First-principles data

r2SCAN+rVV10 run on BaSr2InN [P4/mmm] finished: dNN(Sr–N) = 2.62 angstrom, dNN(Ba–N) = 2.81 angstrom, dNN(Ba–In) = 3.71 angstrom
r²SCAN run on Na2BaTiO4 [I-42m] finished: electron effective mass in the ab plane = 0.64 m0, me*[001] = 0.87 m0
r2SCAN+U+rVV10 run on Rb2NaCrCl6 [Fm-3m] finished: ΔHf = -1.94 eV per atom
HSE06 run on K2ZrSe2S [C2/c] finished: calculated VBM–CBM gap = 2.36 eV
r2SCAN+U run on Mg30NiMnO32 [P4/mmm] finished: dNN(Mg–O) = 2.05 angstrom, dNN(Ni–O) = 2.07 angstrom, dNN(Mn–O) = 2.15 angstrom
HSE06 run on C7H7NO4S [P21/c] finished: calculated VBM–CBM gap = 3.87 eV
r²SCAN run on VGaAl [Cmmm] finished: Ga quadrupolar coupling constant CQ (absolute value) = 27.6 MHz, max. NQR freq. (Ga) = 15.0 MHz, principal component of the electric field gradient at the aluminum site = -1.96 ×10²¹ V/m², asymmetry parameter of the electric field gradient at Al = 0.75, Al quadrupolar coupling constant CQ (absolute value) = 6.96 MHz, max. NQR freq. (Al) = 1.92 MHz
r²SCAN run on Sc5AgIn6 [Immm] finished: Fermi-level DOS projected onto Sc 3d orbitals (per eV per Sc atom) = 0.84, Fermi-level DOS projected onto Ag 4d orbitals (per eV per Ag atom) = 0.070, Fermi-level DOS projected onto In 5s orbitals (per eV per In atom) = 0.028, Fermi-level DOS projected onto In 5p orbitals (per eV per In atom) = 0.24
r²SCAN run on HfNi2Pd [P4/mmm] finished: position of the reflectivity dip = 440 nm, reflectance at the local minimum of the reflection spectrum = 59 %
r²SCAN run on LuBiO3 [C2/c] finished: occupation n_5d per Lu atom = 1.2, lutetium 5d band centre (filled states only, valence band top at zero) = -2.74 eV, occupation n_4f per Lu atom = 14, lutetium 4f band centre (filled states only, valence band top at zero) = -1.60 eV, occupation n_6s per Bi atom = 1.7, bismuth 6s band centre (filled states only, valence band top at zero) = -7.92 eV
HSE06 run on Na2ErYTe4 [P2/m] (remark: 4f levels left out) finished: calculated VBM–CBM gap = 1.82 eV
r²SCAN run on Ca3Pt2Ag [Cmmm] finished: DOS(EF) = 0.28 per eV per atom
HSE06 run on LiDyO2 [P21/c] (remark: 4f levels left out) finished: calculated VBM–CBM gap = 5.61 eV
r²SCAN run on Y2ScAl3 [P4/mmm] finished: compression modulus = 70 GPa
r2SCAN+rVV10 run on hexagonal K3Bi [P63/mmc] finished: occupation n_3p per K atom = 6.0, potassium 3p band centre (filled states only, valence band top at zero) = -14.80 eV, occupation n_6s per Bi atom = 1.8, bismuth 6s band centre (filled states only, valence band top at zero) = -8.94 eV, occupation n_6p per Bi atom = 4.7, bismuth 6p band centre (filled states only, valence band top at zero) = -0.31 eV
r2SCAN+rVV10 run on C6H22N4O16P4Zn4 [P-1] finished: stiffness matrix element C44 = 24.7 GPa, stiffness matrix element C55 = 22.3 GPa, stiffness matrix element C66 = 23.5 GPa, stiffness matrix element C14 = 5.9 GPa, stiffness matrix element C15 = 6.1 GPa, stiffness matrix element C16 = 1.6 GPa